DFT results

compound  functional  remark  result
amorphous Ti70Nb30 oxide  r²SCAN+rVV10  a learned potential made the glass  density 4.046 g/cm³; Young's modulus 99.9 GPa; mean coordination of the cations 5.55; mean bond length 1.943 Å; formation energy -3.13 eV/atom
a-Si0.65H0.35 (mass density 2.253 g cm⁻³)  r2SCAN meta-GGA  a learned potential made the glass  static dielectric constant 12.8
a-Sb40Se52Te8  r²SCAN with HSE06's shift  a learned potential made the glass  refractive index at 1550 nm 3.452
a-Ge31S14Si19Te36  r²SCAN with HSE06's shift  a learned potential made the glass  refractive index at 1550 nm 3.717
a-Ge49S31Sb20  r²SCAN with HSE06's shift  a learned potential made the glass; this method failed a lab check: Tauc gap, between like materials  computed Tauc gap 0.319 eV
a-Hf0.83Lu0.17OxNy (N/(N+O) = 0.5)  r²SCAN with HSE06's shift  a learned potential made the glass  computed Tauc gap 3.23 eV; refractive index at 633 nm 2.492
a-H0.42B0.25N0.21C0.12 (mass density 1.959 g cm⁻³)  r²SCAN+rVV10  a learned potential made the glass  Young's modulus 125 GPa; mean coordination 3.45; mean bond length 1.490 Å; formation energy -0.424 eV/atom; pressure 11 GPa
amorphous As40Sb25Se35  r²SCAN with HSE06's shift  a learned potential made the glass; this method failed a lab check: Tauc gap, between like materials  computed Tauc gap 1.01 eV
a-As15Sb50Te35  r²SCAN with HSE06's shift  a learned potential made the glass; this method failed a lab check: Tauc gap, between like materials  computed Tauc gap 0.448 eV
a-Ta0.55Si0.31Al0.14O2.205  r²SCAN+rVV10  a learned potential made the glass  density 5.364 g/cm³; Young's modulus 77.8 GPa; mean coordination of the cations 4.80; mean bond length 1.837 Å; formation energy -3.01 eV/atom
a-Sb28Se47Si20Te5  r²SCAN+rVV10  a learned potential made the glass  density 4.411 g/cm³; Young's modulus 17.9 GPa; mean coordination 2.72; mean bond length 2.516 Å; formation energy -0.213 eV/atom
amorphous Zn78In17Si5 oxide  r²SCAN with HSE06's shift  a learned potential made the glass  refractive index at 633 nm 2.058
a-Si0.78Al0.22OxNy (N/(N+O) = 0.78)  r2SCAN meta-GGA  a learned potential made the glass  static dielectric constant 8.18
a-Si0.5Mg0.23Sr0.21B0.06OxNy (N/(N+O) = 0.1)  r2SCAN meta-GGA  a learned potential made the glass  static dielectric constant 8.29
a-Ag20Ge12S57Si11  r²SCAN with HSE06's shift  a learned potential made the glass  refractive index at 1550 nm 2.411
a-SiOxNy (N/(N+O) = 0.13)  r2SCAN meta-GGA  a learned potential made the glass  static dielectric constant 4.42
a-Ge18S82  r²SCAN+rVV10  a learned potential made the glass  density 2.361 g/cm³; Young's modulus 10.9 GPa; mean coordination 2.36; mean bond length 2.171 Å; formation energy -0.111 eV/atom
a-Si0.6Y0.4OxNy (N/(N+O) = 0.33)  r²SCAN+rVV10  a learned potential made the glass  density 3.768 g/cm³; Young's modulus 116 GPa; mean coordination of the cations 4.95; mean bond length 2.028 Å; formation energy -2.67 eV/atom
amorphous Si74Mg26 oxide  a learned potential  -  density 2.346 g/cm³; number density 70.46 atoms/nm³; mean coordination of the cations 4.155
a-Ti0.64Bi0.36O1.82  r²SCAN with HSE06's shift  a learned potential made the glass  computed Tauc gap 3.54 eV; refractive index at 633 nm 2.434
a-Te0.75Ge0.25  a learned potential  -  density 5.330 g/cm³; number density 28.19 atoms/nm³; mean coordination 2.666
amorphous Ti37La36Hf27 oxide  r2SCAN meta-GGA  a learned potential made the glass  static dielectric constant 23.7
a-Si0.52La0.35Al0.13O1.76  r²SCAN+rVV10  a learned potential made the glass  density 4.113 g/cm³; Young's modulus 79.1 GPa; mean coordination of the cations 5.20; mean bond length 2.090 Å; formation energy -3.32 eV/atom
amorphous Ge50As12S22Se16  r2SCAN meta-GGA  a learned potential made the glass  static dielectric constant 17.6
amorphous Ti92Pb8 oxide  r²SCAN with HSE06's shift  a learned potential made the glass  computed Tauc gap 3.88 eV; refractive index at 633 nm 2.451
a-Si0.66Ge0.24Ca0.1O1.9  r2SCAN meta-GGA  a learned potential made the glass  static dielectric constant 5.01
a-La0.73Ta0.17Hf0.1O1.72  r2SCAN meta-GGA  a learned potential made the glass  static dielectric constant 25.8
a-Ga0.52Si0.28W0.2O1.94  r2SCAN meta-GGA  a learned potential made the glass  static dielectric constant 7.55
a-Zn0.39Si0.29W0.2Sn0.12O1.81  r2SCAN meta-GGA  a learned potential made the glass  static dielectric constant 9.71
a-H0.5N0.18Si0.17C0.15 (mass density 1.943 g cm⁻³)  r²SCAN+rVV10  a learned potential made the glass  Young's modulus 90.7 GPa; mean bond length 1.766 Å; formation energy -0.431 eV/atom; pressure 1.7 GPa
amorphous Si95Al5 oxynitride with 95% N  r²SCAN with HSE06's shift  a learned potential made the glass  computed Tauc gap 4.56 eV; refractive index at 633 nm 2.037
amorphous Zn69W20Ge6Ga5 oxide  r²SCAN with HSE06's shift  a learned potential made the glass  refractive index at 633 nm 1.986